The band of the umbrella of CH3 bonded to C (mixed with the C-C stretch of CH2 bonded to C and Ru; 4 modes per cell) at the reacting site after the step O-H* + Ru(EtCp)(dmpd) → O-Ru(dmpd)* + EtCpH (dmpd = 2,4-dimethylpentadienyl) on α-cristobalite SiO2(101) surface with 4.9 single silanol groups per nm² (A_cell = 1.6 nm²) was studied in r2SCAN+rVV10 (remark: the product may have lower forms), where its share of the named motion in the band equals 50 %. The band of the symmetric B-Cl stretch of Cl bonded to B (mixed with the Si-B stretch of B bonded to two Cl and Si; motion of the slab's own bonds; the lower in wavenumber of 2 such; one mode per cell) at the reacting site after the step Si-H* + BCl3 → Si-BCl2* + HCl on H–Si(100)(2×1) with one Si–H bond per dimer atom (A_cell = 1.2 nm²) was studied in r2SCAN+rVV10 (remark: the product may have lower forms; less sure, as it couples to atoms that were held), where its share of the named motion in the band equals 46 %. The band of the rock of BH2 bonded to B and N (one mode per cell) at the reacting site after the step N-H* + B2H6 → N-B2H5* + H2 on β-Si3N4(0001) with NH2 and NH coverages of 6.0 and 6.0 nm⁻² (A_cell = 1.5 nm²) was studied in r2SCAN+rVV10 (remark: the product may have lower forms), where its share of the named motion in the band equals 59 %. The band of the bend of CH bonded to two C, Pt and Ru (mixed with the C-C stretch of CH bonded to two C, Pt and Ru; the 5th highest in wavenumber of 8 such; 2 modes per cell) at the reacting site after the step Pt(MeCp)Me3 → C9H15Pt* + H* (Pt(MeCp)Me3 dissociates at a C-H bond of the ring's methyl) on bare Ru(0001) (1.0 nm² cell) was studied in r2SCAN+rVV10 (remark: the product may have lower forms), where its share of the named motion in the band equals 52 %.